Calculated properties

[PBEsol+SOC] magnesium chromium bromide MgCrBr6 (R-3, #148): electronic density of states near the Fermi level (within about 0.2 eV) = 0.514 states/eV per atom, max. atomic spin moment m_s = 2.488 μB, maximum absolute local orbital moment = 0.010 μB
[HSE06] A15 Nb3Si, +2% (001) biaxial strain: electronic density of states near the Fermi level (within about 0.2 eV) = 0.941 states/eV per atom
[SCAN] tungsten titanium silicide WTiSi (Pmmn, #59): electronic density of states near the Fermi level (within about 0.2 eV) = 0.484 states/eV per atom
[LDA (VWN)] Sr2AgZn (Amm2): electronic density of states near the Fermi level (within about 0.2 eV) = 0.652 states/eV per atom, mean Fermi velocity ⟨v_F⟩ = 4.421 10⁵ m/s
[r2SCAN] intermetallic RuAl7 (P4/mmm, #123): electronic density of states near the Fermi level (within about 0.2 eV) = 0.379 states/eV per atom
[PBEsol] iridium nickel silicide Ir2NiSi6 (P-3m1, #164): electronic density of states near the Fermi level (within about 0.2 eV) = 0.239 states/eV per atom